{"formula": "transition state for the gas-phase ligand-exchange reaction SnCl4 + BH3 → SnHCl3 + BH2Cl", "case": "reaction path with 2S+1 = 1", "xc": "ωB97X-D3(BJ)", "forming B–Cl bond length [angstrom]": 2.01, "BO_Mayer(B–Cl) of the forming bond": 0.72}
{"formula": "gas-phase reaction BCl3 + HCOOH → BCl2OCHO + HCl", "xc": "ωB97X-D3(BJ)", "distance between the B and Cl atoms of the reacting bond in the first reactant [angstrom]": 1.74, "Mayer bond order of the first reactant's reacting boron–chlorine bond": 1.33, "atomic charge of B in the first reactant from Hirshfeld population analysis [e]": 0.16, "separation between the H and O atoms of the second reactant's reacting bond [angstrom]": 0.97, "H-O Mayer BO (reacting bond, reactant 2)": 0.95}
{"formula": "gas-phase RhCl3 + BH3 ligand-exchange product complex before dissociation into RhHCl2 and BH2Cl", "case": "singlet spin state", "xc": "ωB97X-D3(BJ)", "r_B–Cl (bond formed during the reaction) [angstrom]": 1.70, "boron-chlorine bond order from Mayer analysis for the bond that the reaction forms": 1.40}
{"formula": "gaseous BClBr⁻", "case": "singlet, anion of: bromochloroboron", "xc": "ωB97X-D3(BJ)", "distance between B and Cl [angstrom]": 1.875, "distance between B and Br [angstrom]": 2.131, "Br–B–Cl valence angle [deg]": 103}
{"formula": "ligand redistribution BF3(g) + BCl3(g) → BClF2(g) + BCl2F(g)", "xc": "ωB97X-D3(BJ)", "newly formed B–Cl bond distance in product 1 [angstrom]": 1.74, "Mayer bond index for the B-Cl bond formed in the first product": 1.30, "B Hirshfeld charge (first product) [e]": 0.34, "r_B–F (new bond in product 2) [angstrom]": 1.32, "Mayer bond order between the newly bonded B and F atoms in the second product": 1.27, "Hirshfeld partial charge q(B) in the second product [e]": 0.25}
{"formula": "gas-phase BCl3 + Al(CH3)3 ligand-exchange product complex before dissociation into BCl2CH3 and Al(CH3)2Cl", "case": "singlet spin state", "xc": "ωB97X-D3(BJ)", "r_B–Cl (bond cleaved in the reaction) [angstrom]": 1.99, "Mayer bond order of the reaction's scissile B–Cl bond": 0.75, "r_Al–C (bond cleaved in the reaction) [angstrom]": 3.91, "Mayer bond order of the reaction's scissile Al–C bond": 0.00, "r_B–C (bond formed during the reaction) [angstrom]": 1.57, "boron-carbon bond order from Mayer analysis for the bond that the reaction forms": 1.27}
{"formula": "gaseous BCl(OH)⁻", "case": "singlet, in loosely held pieces, anion of: chloro(hydroxo)boron", "xc": "ωB97X-D3(BJ)", "distance between B and Cl [angstrom]": 3.954, "distance between B and O [angstrom]": 1.253}
{"formula": "reactant-side complex (gas-phase ligand exchange, Ti(CH3)Cl3 + BH3 → TiH(CH3)Cl2 + BH2Cl)", "case": "singlet spin state", "xc": "ωB97X-D3(BJ)", "r_B–Cl (bond formed during the reaction) [angstrom]": 3.49, "boron-chlorine bond order from Mayer analysis for the bond that the reaction forms": 0.00}
{"formula": "gas-phase PtCl2(CO)2 + BH3 ligand-exchange product complex before dissociation into PtHCl(CO)2 and BH2Cl", "case": "singlet spin state", "xc": "ωB97X-D3(BJ)", "r_B–Cl (bond formed during the reaction) [angstrom]": 1.84, "boron-chlorine bond order from Mayer analysis for the bond that the reaction forms": 1.02}
{"formula": "gaseous BCl2(StBu)⁻", "case": "doublet, anion of: (tert-butanethiolato)dichloroborane", "xc": "ωB97X-D3(BJ)", "center–ligand internuclear distance R(B–Cl) [angstrom]": 1.847, "distance between B and S [angstrom]": 1.821, "θ(Cl–B–Cl) [deg]": 111, "Cl–B–S valence angle [deg]": 120}
{"formula": "gaseous BCl(NMe2)2", "xc": "PBE0-D3(BJ)", "R(B-Cl), central atom-ligand [angstrom]": 1.804, "R(B-N), central atom-ligand [angstrom]": 1.413, "central B atomic charge from intrinsic atomic orbitals [e]": 0.30, "net Bader charge on the B center [e]": 2.18}
{"formula": "gaseous BCl2(StBu)⁺", "case": "doublet, cation of: (tert-butanethiolato)dichloroborane", "xc": "ωB97X-D3(BJ)", "center–ligand internuclear distance R(B–Cl) [angstrom]": 1.705, "distance between B and S [angstrom]": 1.886, "θ(Cl–B–Cl) [deg]": 128, "smallest angle subtended at boron by its chlorine and sulfur neighbours [deg]": 115, "max. bond angle Cl-B-S [deg]": 117}